r²SCAN predicts that RbBaPO4 in Pnma has a G-modulus of 30 GPa and a modulus of elasticity in tension of 77 GPa.
r²SCAN predicts that the chromium manganese cobalt silicide CrMnCoSi in F-43m has a magnetic moment per atom of 0.50 μB per atom.
r²SCAN predicts that NdNiGa in Pnma has a formation energy from the elements of -0.58 eV atom⁻¹.
r²SCAN gives the (210) surface of Ta3B2 in P4/mbm a surface energy γ of 3.57 J m⁻².
r²SCAN predicts that Ra5Ta4O15 in P-3m1 has a bulk modulus B of 119 GPa.
HSE06 predicts that the calcium hafnium vanadium oxide Ca3HfV12O32 in C2/m has a formation energy from the elements of -2.69 eV atom⁻¹.
r²SCAN gives the (21-31) surface of Ca2Zn6Ge3 in P-62m a surface energy γ of 0.94 J m⁻².
r²SCAN predicts that CdCu2S2Se2Sn in Fmm2 has a volume per atom of 22.8 Å3/atom.
the study of a defect (r2SCAN, along one configuration coordinate) predicts that a Mn-for-Pt substitution in zirconium platinum antimonide Zr3Pt3Sb4 in I-43d has a defect emission linewidth (FWHM) at T = 300 K of 0.17 eV.
r²SCAN predicts that the (0 2 1) surface of Sc-Rh-Zn compound ScRhZn in Cmcm has a surface energy γ of 1.46 J m⁻².
r²SCAN predicts that Th5Co2 in C2/c has a calculated density of 11.61 g/cm3, a ΔE vs. competing phases of 15 meV atom⁻¹, an E_coh per atom of 5.71 eV atom⁻¹ and an electronic DOS g(E_F) of 1.07 per eV per atom.
B3LYP predicts that ordered ZnIn0.875Ga0.125PS in R3m has a calculated density of 4.16 g/cm3 and a ΔE vs. competing phases of 57 meV atom⁻¹.
DD-r2SCANH with spin-orbit coupling predicts that the silver cadmium gallium sulfide AgCd2GaS4 in Pmn21 has a DD-r²SCANH E_g(min. direct) − E_g(fundamental) of 0.00 eV.
the study of doping limits (r2SCAN+rVV10, against HSE06's band edges) predicts that HgSeTe2Zn2 in Cmc21 has an E_CBM − E_pin for n-type doping of 0.13 eV and a p-type Fermi-level pinning energy above the valence-band maximum of -0.41 eV.
r²SCAN gives A15 Nb3Sn in Pm-3n a minimum swap energy ΔE_swap over pairs of unlike atoms of 0.56 eV.
r2SCAN+rVV10 gives the calcium bismuth telluride Ca3Bi2Te6 in R-3m a formation energy from the elements of -1.16 eV atom⁻¹.
r²SCAN gives BaGeO9Si3 in P-6c2 a formation energy from the elements of -2.87 eV atom⁻¹.
HSE06 gives CFN2Tb in Cmcm a calculated density of 6.06 g/cm3 and a ΔE vs. competing phases of 30 meV atom⁻¹.
HSE06 gives CrVO4-type InO4V a minimum swap energy ΔE_swap over pairs of unlike atoms of 4.12 eV.
r²SCAN predicts that the (1 0 1) surface of vanadium cobalt germanide VCoGe in Pnma has a surface energy γ of 1.99 J m⁻².
r2SCAN, with faces that a learned potential relaxed and DFT didn't gives the thallium copper oxide TlCu2O2 in Imma a 5 nm particle formation energy from slabs optimized with a machine learning potential rather than DFT of -0.583 eV atom⁻¹.
r2SCAN+rVV10 gives the (1 1 2) surface of Th-Al compound Th2Al in I4/mcm a WF of 3.37 eV.
r2SCAN+U, scaled to measurement predicts that the calcium tantalum niobium oxide CaTa3NbO11 in P6322 has a photoluminescence (PL) emission energy of divalent manganese from r2SCAN with a Hubbard U correction of 1.97 eV.
r2SCAN+rVV10 predicts that the (11-20) surface of Zr-Pb compound Zr5Pb3 in P63/mcm has a surface energy γ of 1.65 J m⁻².
r²SCAN predicts that the (0 0 1) surface of B2Co5Si in I4/mcm has a WF of 4.81 eV.
PBEsol gives the (110) surface of Ti3Zn3O in Fd-3m a surface energy γ of 1.96 J m⁻².
r²SCAN predicts that the (1 1 4) surface of Ni-Mn-Ga compound Ni2MnGa in I4/mmm has a surface energy γ of 2.00 J m⁻².
PBEsol gives theta-Al2Cu in I4/mcm a formation energy from the elements of -0.17 eV atom⁻¹. In the lab, it shows a formation enthalpy of -40.2 kJ/mol (θ).
HSE06 gives As2O8Sr3 in R-3m a volume per atom of 14.0 Å3/atom.
the study of a defect (r2SCAN+rVV10, against HSE06's band edges) gives interstitial H in ordered In0.75Ga0.25Sb in I-42m a ΔE_f of the defect at midgap under optimal growth conditions for its formation of 1.78 eV.
PBEsol predicts that C2Cr3Ge2Ti in P3m1 (remark: the magnetic order is undecided) has a magnetic moment per atom of 0.00 μB per atom.
HSE06+TS (on r2SCAN+rVV10's structures) predicts that IrNb9S20 in P-1 (scheme: MBD-FI, parts: layers) has an exfoliation energy per unit area (HSE06+TS-vdW) of 34.0 meV Å⁻².